Relaxed structures from a DFT study of these cases:
- C on O's site with added H near the interface of amorphous HfO2 on amorphous InGaZnO4
- C on O's site near the interface of amorphous HfO2 on amorphous InGaZnO4

They can include metastable forms and reference structures, such as a clean host or a free molecule. Learned potentials proposed many of the starting structures, and made any amorphous part.

A periodic cell (CGa20HHf40In20O159Zn20, charge -1), relaxed in HSE06:
261
Lattice="11 0 0 0 11 0 0 0 26.3517" pbc="T T T"
O 7.962 1.13 0.052
O 6.05 8.476 0.149
In 1.7 9.38 0.275
O 4.34 5.785 0.403
O 5.176 0.154 0.47
Ga 0.822 4.359 0.715
O 3.419 8.344 0.675
O 10.355 5.631 0.82
Zn 5.197 2.074 1.036
In 9.652 2.089 0.97
O 0.163 7.994 1.178
O 7.772 9.85 1.471
O 7.193 5.473 1.649
Zn 6.921 7.501 1.627
In 4.852 9.628 1.819
O 0.759 10.322 1.935
Zn 7.309 0.66 2.028
In 1.923 1.084 1.965
O 0.698 2.817 1.954
O 1.806 5.411 1.964
In 9.723 9.482 1.978
Ga 9.009 5.569 2.184
In 3.628 6.632 2.176
O 3.65 2.217 2.276
O 6.641 2.498 2.3
O 8.717 7.478 2.381
Ga 0.665 6.812 2.545
O 9.258 3.732 2.572
O 9.208 0.974 2.844
O 5.296 7.793 2.814
Zn 2.969 3.867 2.936
Zn 6.204 4.254 2.875
O 3.266 10.561 2.859
O 2.011 7.877 3.154
O 5.951 10.908 3.265
O 4.542 4.97 3.39
O 10.428 5.96 3.632
Ga 1.75 9.693 3.604
Zn 4.326 1.023 3.837
Zn 8.21 2.527 3.778
In 0.042 3.844 3.793
O 10.159 9.298 4.039
O 1.205 0.625 4.168
O 1.897 4.075 4.534
O 7.568 5.946 4.583
In 8.965 7.598 4.597
In 10.147 0.335 4.772
In 5.643 7.023 4.764
Ga 6.722 10.322 4.827
O 6.882 3.201 5
O 3.584 6.601 5.036
O 7.085 8.568 5.018
O 10.08 2.636 5.192
O 3.811 2.244 5.421
O 2.284 9.509 5.382
O 8.12 0.318 5.591
O 5.282 0.039 5.747
In 3.586 4.531 5.669
Ga 7.236 4.73 5.928
Zn 5.621 2.052 6.034
In 2.047 0.587 6.124
Ga 2.906 7.923 6.053
O 5.569 5.402 6.38
O 9.711 7.514 6.57
O 0.041 10.747 6.631
O 4.65 8.282 6.776
Ga 10.584 3.054 6.927
Zn 0.192 8.803 6.931
O 1.631 7.434 7.221
Ga 4.856 10.042 7.228
Ga 7.938 0.679 7.419
O 1.077 2.014 7.421
O 0.016 4.776 7.406
O 8.315 4.773 7.419
Ga 9.672 6.053 7.645
O 6.659 2.059 7.664
O 3.136 4.526 7.729
O 3.207 10.71 7.732
Zn 5.491 6.807 7.773
O 9.359 2.094 7.953
Zn 1.649 5.75 8.135
O 6.35 10.434 8.206
Zn 2.285 2.947 8.54
O 8.894 10.615 8.567
O 7.197 7.162 8.663
In 10.782 0.576 8.818
O 0.608 9.34 8.857
In 7.843 3.325 8.964
Zn 5.588 1.218 9.197
In 7.731 9.051 9.18
Ga 2.374 9.957 9.226
O 4.114 2.616 9.312
O 4.539 6.292 9.394
O 10.202 6.62 9.4
Ga 4.413 4.429 9.582
O 1.62 0.406 10.007
O 3.635 8.839 9.959
O 6.274 4.428 10.066
O 2.022 5.815 10.097
Ga 10.928 8.256 10.165
O 7.1 1.784 10.346
O 1.51 2.989 10.35
O 4.601 0.33 10.555
O 8.961 3.9 10.621
In 6.387 6.62 10.579
Ga 3.143 7.169 10.62
O 9.297 8.93 10.715
Ga 9.601 5.606 10.836
O 10.106 1.14 10.852
O 6.476 8.829 10.876
In 3.139 1.762 11.087
Ga 4.877 9.68 11.173
O 1.424 8.139 11.262
In 8.26 0.492 11.433
Ga 1.711 4.462 11.376
O 3.688 4.196 11.479
Zn 6.796 3.266 11.728
O 8.181 6.396 11.655
Zn 0.649 0.393 11.868
O 10.975 5.006 11.907
O 4.588 6.86 11.927
H 2.787 10.76 12.296
In 9.825 3.013 12.358
In 8.852 8.504 12.739
Ga 4.452 5.237 12.778
O 10.867 9.743 12.788
C 2.512 0.658 12.859
O 7.93 2.098 12.927
O 4.519 9.514 12.937
O 6.132 4.479 13.118
Ga 1.016 8.271 13.104
O 7.986 10.466 13.168
O 1.612 3.861 13.315
O 10.469 7.229 13.375
O 10.819 1.651 13.497
O 2.032 6.642 13.49
Zn 7.811 5.735 13.591
Zn 5.716 8.263 13.608
O 9.451 4.486 13.929
O 7.407 7.61 13.857
Hf 0.327 5.492 14.05
Hf 1.714 2.101 14.266
Zn 3.347 10.381 14.262
Zn 10.541 10.81 14.258
O 4.18 5.409 14.599
Hf 7.659 0.946 14.739
O 1.885 8.832 14.769
O 5.911 2.245 15.144
Hf 2.988 7.048 15.275
O 4.749 8.037 15.329
Hf 5.615 4.202 15.351
O 7.292 5.186 15.534
O 9.203 10.97 15.592
O 0.931 0.255 15.657
O 3.205 2.579 15.715
O 8.757 2.408 15.768
O 0.555 2.802 15.799
O 10.29 5.964 15.805
O 6.357 10.84 15.842
O 1.73 5.461 15.856
Hf 9.081 4.37 16.116
O 3.829 10.544 16.134
Hf 4.721 1.261 16.542
Hf 10.349 1.329 16.704
Hf 5.684 9.12 16.768
Hf 1.188 9.595 16.813
O 7.384 8.1 16.99
O 2.287 7.753 17.119
O 10.696 8.173 17.152
Hf 1.898 3.373 17.299
O 5.397 4.353 17.315
Hf 0.559 6.309 17.387
O 10.824 4.221 17.558
O 8.25 4.719 17.91
O 4.977 7.456 17.948
O 10.503 10.573 17.878
O 5.935 1.53 18.101
Hf 8.963 8.779 18.141
O 3.515 2.308 18.231
Hf 6.667 6.181 18.154
O 1.071 1.865 18.32
O 9.348 1.962 18.345
O 2.281 10.21 18.314
O 2.057 5.122 18.523
O 5.109 9.956 18.602
O 7.953 10.427 18.662
Hf 3.521 8.517 19.06
Hf 5.23 3.27 19.166
O 8.077 7.216 19.208
Hf 9.794 3.807 19.268
O 10.576 6.079 19.268
Hf 2.551 0.85 19.619
Hf 9.62 0.425 19.663
O 5.775 5.364 19.703
O 1.659 7.785 19.718
Hf 6.299 0.272 19.798
O 9.952 8.881 19.987
O 6.833 2.601 20.22
Hf 1.36 5.759 20.338
O 4.549 1.309 20.365
O 8.603 4.818 20.486
O 0.506 0.19 20.56
O 2.977 9.979 20.618
O 0.417 4.013 20.663
O 4.243 7.649 20.708
O 9.702 2.227 20.752
O 4.151 3.859 20.788
Hf 9.245 6.721 20.871
O 8.085 0.219 20.993
Hf 0.763 9.142 21.037
O 2.254 2.007 21.316
O 5.985 9.933 21.48
Hf 4.646 5.751 21.602
O 0.142 7.006 21.726
Hf 7.564 3.621 21.781
Hf 0.372 2.253 21.87
O 7.937 7.84 21.894
O 2.523 5.931 21.956
Hf 4.119 2.359 22.307
O 6.478 5.254 22.285
Hf 4.167 9.264 22.273
Hf 7.887 9.79 22.416
O 2.057 8.706 22.591
O 10.096 9.568 22.562
O 4.052 0.275 22.849
O 8.901 5.561 22.816
O 6.165 2.488 22.903
O 5.061 7.426 23.105
O 8.771 2.851 23.231
O 4.125 4.311 23.208
Hf 1.533 6.968 23.417
O 0.608 0.838 23.451
O 0.425 3.416 23.513
Hf 7.238 6.742 23.565
O 8.524 0.109 24.025
O 7.202 8.789 24.119
O 3.231 2.142 24.29
Hf 9.682 4.441 24.327
Hf 10.418 10.413 24.371
O 3.963 9.325 24.504
O 6.141 0.353 24.594
Hf 7.355 2.015 24.553
O 0.096 6.044 24.553
O 2.955 6.39 24.677
Hf 4.14 0.291 24.889
O 5.886 5.909 24.9
O 0.654 8.655 24.916
Hf 1.194 2.082 25
Hf 3.952 4.402 25.171
O 8.527 6.434 25.189
Hf 4.577 7.478 25.317
O 8.138 3.717 25.459
O 5.485 3.141 25.777
Hf 10.182 7.303 25.839
O 9.316 9.233 25.816
Hf 7.325 10.051 25.78
O 10.831 0.774 25.933
O 10.685 3.326 25.92
O 2.208 3.735 25.997
O 2.396 0.423 26.155
Zn 6.759 4.804 26.253

A periodic cell (Ga20Hf40In20O160Zn20), relaxed in r2SCAN:
260
Lattice="11 0 0 0 11 0 0 0 26.3517" pbc="T T T"
O 7.923 1.137 0.046
Zn 6.722 4.9 0.016
O 6.111 8.466 0.08
In 1.905 9.341 0.275
O 5.271 0.119 0.41
O 4.567 5.674 0.409
O 10.431 5.546 0.693
Ga 0.973 4.473 0.761
O 3.563 8.203 0.791
In 9.494 2.297 0.92
Zn 5.289 2.072 1.039
O 0.588 7.872 1.11
Zn 7.097 7.568 1.533
O 7.602 9.89 1.548
O 9.017 7.519 1.553
In 1.866 1.14 1.739
O 7.259 5.51 1.791
In 5.006 9.593 1.819
O 0.756 10.323 1.839
In 9.687 9.683 1.874
O 0.934 3.032 2.051
O 1.962 5.566 2.078
Ga 9.122 5.605 2.066
Zn 7.326 0.674 2.202
O 3.672 2.181 2.15
O 6.713 2.477 2.337
In 3.964 6.442 2.259
O 3.251 10.557 2.521
O 9.309 3.758 2.587
O 9.295 0.963 2.722
Ga 0.844 6.957 2.675
O 5.573 7.79 2.807
Zn 2.897 3.723 2.982
Zn 6.401 4.224 3.076
O 4.588 4.698 3.413
O 10.39 6.107 3.517
Ga 1.812 9.914 3.537
O 5.871 10.892 3.469
Zn 4.243 0.986 3.687
In 0.095 3.986 3.828
O 1.641 8.101 3.842
O 9.97 9.331 3.926
Zn 8.351 2.553 3.965
O 1.176 0.679 4.077
In 10.195 0.305 4.703
O 1.958 4.15 4.671
O 7.716 6.105 4.713
O 3.803 6.778 4.652
In 9.216 7.602 4.803
In 5.878 7.329 4.882
Ga 6.873 10.46 4.936
O 6.909 3.407 5.061
O 2.909 9.926 5.139
O 10.081 2.783 5.194
O 7.386 8.754 5.17
O 3.807 1.941 5.346
O 8.238 0.694 5.428
In 3.808 4.726 5.501
Ga 2.895 8.122 5.518
In 2.109 0.708 6.027
Zn 5.56 2.233 6.046
Ga 7.303 4.911 6.085
O 5.931 0.19 6.358
O 5.622 5.672 6.429
O 10.229 7.234 6.564
O 4.726 8.446 6.568
O 0.054 10.606 6.606
Ga 10.578 3.193 6.93
O 1.97 7.644 7.011
Zn 0.344 8.741 7.104
Ga 4.698 10.16 7.246
Ga 7.862 1.032 7.259
O 0.959 1.959 7.346
O 0.078 4.808 7.633
O 6.613 2.346 7.743
O 3.268 4.449 7.652
O 8.293 4.984 7.661
Zn 1.792 5.852 7.668
O 3.014 10.746 7.736
Zn 5.093 6.985 7.799
O 9.307 2.252 7.939
Ga 9.76 6.135 8.001
Zn 2.293 2.876 8.291
In 8.357 8.649 8.459
In 10.593 0.539 8.588
O 8.462 10.847 8.555
O 5.501 10.562 8.928
O 6.393 7.854 9.047
O 0.504 9.399 9.133
In 7.925 3.457 9.169
Zn 5.619 1.438 9.255
O 4.006 2.457 9.326
Ga 2.328 9.95 9.255
Ga 4.362 4.356 9.358
O 4.355 6.244 9.423
O 1.738 6.118 9.612
O 10.006 6.578 9.899
O 3.569 8.737 9.866
O 1.216 2.996 10.013
O 6.164 4.399 9.965
Ga 5.385 9.145 9.999
O 2.058 0.321 10.403
O 7.072 1.768 10.497
Ga 1.421 4.681 10.63
In 6.14 6.415 10.649
Ga 2.953 7.125 10.603
Ga 10.74 8.28 10.554
O 10.172 1.055 10.7
O 8.968 9.07 10.664
O 8.903 3.986 11.023
In 8.319 0.162 11.073
In 2.828 2.107 11.086
O 3.318 4.272 11.111
O 1.405 7.928 11.451
Zn 0.651 0.056 11.616
Ga 9.573 5.699 11.574
O 6.126 8.622 11.56
Zn 6.976 3.098 11.968
O 7.725 6.276 11.991
O 0.319 4.833 12.067
O 4.187 6.613 12.053
In 10.174 2.731 12.259
In 8.17 8.388 12.625
O 10.865 9.64 12.581
O 3.626 10.077 12.63
O 4.494 0.237 12.693
O 10.015 7.197 12.723
O 3.69 1.425 12.887
Ga 3.939 4.816 12.85
O 8.291 1.974 12.967
Zn 4.89 8.275 12.988
O 7.917 10.423 13.029
O 0.775 1.46 13.112
O 5.719 4.071 13.056
Ga 0.71 7.979 13.221
O 2.465 3.711 13.548
Zn 6.775 5.788 13.661
O 9.938 4.113 13.944
O 1.816 6.611 13.978
O 6.673 7.721 14.12
Zn 10.92 10.709 14.157
Hf 0.823 4.826 14.28
Zn 2.914 9.815 14.445
Hf 7.874 0.84 14.583
Hf 2.323 1.837 14.636
O 4.382 5.37 14.663
O 4.159 8.354 14.809
O 1.161 9.057 14.814
O 6.145 1.865 15.284
O 7.209 4.883 15.289
O 9.512 0.052 15.389
O 3.582 0.348 15.354
Hf 5.411 3.734 15.476
O 0.87 2.935 15.606
O 6.62 10.366 15.616
O 10.501 5.883 15.662
Hf 3.29 6.726 15.675
O 1.062 0.421 15.77
O 8.908 2.421 15.777
Hf 9.058 4.405 15.833
O 3.544 2.916 15.966
Hf 6.013 8.435 15.956
O 1.95 5.254 16.127
Hf 5.184 0.416 16.56
Hf 10.494 1.496 16.697
O 5.023 6.827 16.906
Hf 0.937 9.614 16.871
O 7.559 7.748 16.952
O 2.192 7.814 17.129
O 10.53 8.13 17.269
Hf 2.017 3.526 17.431
O 5.691 4.119 17.387
Hf 0.489 6.302 17.391
O 4.867 9.538 17.443
O 10.92 4.179 17.528
O 8.402 4.796 17.755
O 10.422 10.642 17.845
Hf 6.767 5.968 18.038
O 2.294 10.358 18.14
O 5.758 1.276 18.235
O 1.05 1.894 18.252
Hf 8.827 8.742 18.287
O 9.357 1.999 18.356
O 3.392 2.584 18.599
O 2.087 5.288 18.615
O 7.881 10.458 18.804
Hf 3.405 8.693 18.911
Hf 5.228 3.257 19.245
Hf 9.852 3.84 19.233
O 10.557 6.122 19.258
O 7.965 7.198 19.299
Hf 2.543 0.964 19.607
O 5.737 5.381 19.614
Hf 9.673 0.494 19.662
O 1.613 7.982 19.725
O 9.867 8.91 20.038
Hf 6.484 0.52 20.079
O 6.939 2.595 20.236
O 8.559 4.805 20.383
Hf 1.377 5.921 20.394
O 4.311 7.694 20.426
O 3.365 10.124 20.353
O 0.58 0.154 20.478
O 4.646 1.435 20.498
O 0.456 4.14 20.663
O 9.784 2.307 20.769
O 4.191 3.949 20.845
Hf 9.219 6.673 20.89
O 8.255 0.344 21.138
Hf 0.6 9.173 21.138
O 2.261 2.054 21.337
Hf 4.687 5.862 21.529
O 6.095 10.023 21.489
O 0.124 7.076 21.76
Hf 0.414 2.429 21.928
Hf 7.662 3.703 21.863
O 8.027 7.878 21.937
O 2.576 6.096 21.975
O 6.521 5.339 22.216
Hf 4.218 9.317 22.178
Hf 4.15 2.456 22.328
O 2.131 8.819 22.478
Hf 7.995 9.829 22.495
O 10.152 9.61 22.627
O 4.034 0.268 22.828
O 8.927 5.492 22.768
O 6.203 2.57 22.879
O 5.074 7.508 22.998
O 4.162 4.413 23.203
O 0.599 0.952 23.446
O 8.769 2.968 23.407
O 0.494 3.57 23.541
Hf 1.575 7.102 23.51
Hf 7.312 6.773 23.566
O 8.585 0.12 24.081
O 7.273 8.814 24.146
O 3.315 2.22 24.299
O 6.174 0.403 24.508
Hf 9.726 4.583 24.518
Hf 10.479 10.522 24.477
O 0.128 6.178 24.578
O 3.959 9.319 24.554
Hf 7.307 2.133 24.653
O 2.987 6.429 24.739
O 5.947 5.93 24.838
Hf 4.173 0.304 24.855
O 0.704 8.749 24.916
Hf 1.231 2.168 24.995
O 8.611 6.419 25.138
Hf 4.028 4.39 25.15
Hf 4.642 7.493 25.323
O 5.598 3.105 25.718
O 8.224 3.752 25.741
Hf 7.295 10.143 25.797
O 10.796 3.359 25.936
O 2.419 0.442 26.047
O 10.879 0.885 25.977
O 2.293 3.793 26.012
Hf 10.202 7.412 26.013
O 9.383 9.39 25.962
